Simulation summary

## gaseous CH2ClI, name: chloroiodomethane
binary-encounter-Bethe (BEB) theory on Hartree-Fock orbitals with an ωB97M-V threshold results
remark: this method missed its lab check
peak value of the total electron ionisation cross-section Q_ion: 11.1 Å²

## bromellite (beryllium oxide), Li incorporated on the Be sublattice, q = -1
r²SCAN + T-matrix results
remark: not checked against measurements; the defect's scattering is probably a little low; a charged defect's resonance can depend on the cell's size
minimum resonant phonon-scattering frequency, sharp or broad, from the phase shifts δ(ω): 19 THz